transition-state theory on r²SCAN+rVV10 run on single Zr adatom at a close-packed step on vicinal Ag(100) (remark: this method missed its lab check on barriers; the adatom is metastable, as it's lower once it enters or rearranges the surface; functionals disagree on its spin) finished: single-path rate of adatom descent at the step via the hopping mechanism at 25 °C = 3.4e-06 s⁻¹, single-path rate of adatom descent at the step via the hopping mechanism at 100 °C = 0.015 s⁻¹, single-path rate of adatom descent at the step via the hopping mechanism at 250 °C = 200 s⁻¹, single-path rate of adatom descent at the step via the hopping mechanism at 400 °C = 40000 s⁻¹
optB88-vdW//rev-vdW-DF2 run on reaction AlH(CH3)2* → AlH(CH3)* + CH3* on Al/Sc-terminated Al3Sc(111) precovered with 2.5 Me-amd per nm², 2.03 nm² cell, Me-amd: N,N'-dimethylacetamidinate (remark: the same calculation in rev-vdW-DF2 missed its lab check on clean surfaces' barriers; the barrier may be too high, as the path starts above the reactants' lowest state; the surface itself rearranges; the layer rearranges into a higher form than its reference, and a lower one may exist; the clean surface's cell may differ in width) finished: difference in gas-referenced transition-state energy between the covered and clean surfaces (covered − clean) = 0.21 eV
PBE0-D3(BJ)/SMD//B3LYP-D4 run on aqueous-phase hydrolysis of the Si-O linkage by water in the Si(OSiH3)F2-OSiH3 cluster representing SiO2, 4 further explicit waters, in pure water, associative path (remark: this method missed its lab check; the change with temperature is unreliable) finished: log₁₀(k_TST/s⁻¹) per bond (pure H₂O, 80 °C) = 3.9, log₁₀(k_TST/s⁻¹) per bond (pure H₂O, 160 °C) = 3.7
r²SCAN-D4//rev-vdW-DF2 run on sublimation Mg2(hmds)2(C7H12N3)2(s) → Mg2(hmds)2(C7H12N3)2(g) (C7H12N3 has SMILES C1CN=C2[N-]CCCN2C1), molecular crystal, space group Pbca, 4 formula units per primitive cell, an ordered model of a disordered crystal (remark: the same calculation in rev-vdW-DF2 missed its lab check on differences between like compounds) finished: ΔE_sub (static, no vibrations) = 176.1 kJ mol⁻¹, Δ_subH at 298 K (approximated by static Δ_subE − 2RT) = 171.1 kJ mol⁻¹, ΔE_disp (D4 part of the static sublimation energy) = 124.4 kJ mol⁻¹
r²SCAN + T-matrix and Boltzmann transport run on indium(III) arsenide, Bi substituting for As, neutral, 1e20 defects/cm³ (remark: this method missed its lab check; the host's gap nearly or wholly closes in this functional) finished: reduction in lattice thermal conductivity at 300 K = 45 %, extra thermal resistivity at T = 300 K = 33 m K/kW
r2SCAN run on Ag replacing Cu at the (112)[1-10] STGB in θ-CuAl2, one solute atom per 0.83 nm² (remark: not checked against measurements; the fracture surfaces are metastable) finished: ΔW_sep per solute atom (Rice-Wang), solute at the most stable site of either fracture surface, negative for embrittlement = -0.33 eV, change in work of separation per unit area (solute at its most stable site on either fracture surface) = -0.06 J/m², surface segregation energy from a substitutional site in bulk CuAl2, solute at its most stable site on either fracture surface (negative if bound) = -0.77 eV
DD-PBE0 on HSE06 geometries run on alpha-quartz germanium oxide in P3_121, No. 152, F substituting for O neighboring Si substituting for Ge, charge 0, spin 1/2, about C1 symmetry, nucleus: O with 2 Ge at 1.74 to 1.75 Å, 3.37 Å from the atom with the most spin (remark: this charge is never the stable one) finished: isotropic ¹⁷O hyperfine constant A_iso = -8.01 MHz, ¹⁷O dipolar hyperfine coupling T (A∥ = a_iso + 2T) = -0.69 MHz, e²qQ/h for ¹⁷O = -7.71 MHz, spin-up minus spin-down electron count in the atom's Voronoi cell = 0.010 electrons
r²SCAN+rVV10 run on amorphous GeSe network, reaction Ge-Ge + HF → Ge-F + H-Ge of one molecule with one Ge-Ge bond, at one 2.59 Å bond picked for a low transition state, with the attacked Ge bonded to 2 Se and 1 Ge, and the leaving Ge to 3 Se and 1 Ge at angles of 107°, 116° and 122° to the bond, with the molecule beside it, before it reacts (remark: a learned potential made the glass) finished: Bader atomic charge Q of the attacked germanium centre = 0.60 e, net Bader charge on the departing Ge = 0.65 e, Bader charge of the fluorine from the molecule = -0.81 e, Bader charge q(H) of the transferred atom = 0.69 e
DD-PBE0 on HSE06 geometries run on m-hafnium dioxide, N substituting for O neighboring Nb substituting for Hf, charge -1, spin 1/2, on the O site with 4 Hf at a mean 2.20 Å, about C1 symmetry, nucleus: Nb with 6 O at 2.05 to 2.26 Å and 1 N at 2.12 Å, part of the defect and with the most spin (remark: not checked against measurements) finished: ⁹³Nb NQCC = -125 MHz
r²SCAN on r²SCAN+rVV10 geometries run on amorphous Hf2Si2O5N2, reaction Si-N + HCl → Si-Cl + H-N of one molecule with one Si-N bond, at the bond with the lowest transition state found (remark: barely checked against measurements; a learned potential made the glass; probably about 0.2 eV too low, to judge by coupled cluster on molecules; the search is unsure in glasses with a metal; the molecule may have easier ways to react; the attacked bond doesn't fully break; includes the molecule's move from another atom, where it may react more easily) finished: E_a (from the molecule's lowest state next to the bond) = 0.55 eV
r²SCAN+rVV10 run on bare (0001)-oriented β-Si3N4 surface, surface N atom (bonded to 2 Si, and to Sn of the adsorbate; 0.1 Å below the adsorbate-free surface's top heavy atom) beside intact adsorbed Sn(NMe2)4, coverage 0.67 per nm² (remark: the surface is metastable, as it has a lower form) finished: minimum N–Si bond length = 1.72 Å, d_max(N–Si) = 1.79 Å, N–Sn bond length to the adsorbate = 2.14 Å
HISS run on interstitial H near the pseudomorphic In0.5Ga0.5As/InP(001) interface, 7.0 Å into the InP from interface 1, bonded to 1 P at charge +1, bonded to 1 In at charge -1, Fermi level at the VBM of In0.5Ga0.5As, against H2 molecules (remark: one site in one model; not checked against measurements) finished: E_form(q = 0) = 1.80 eV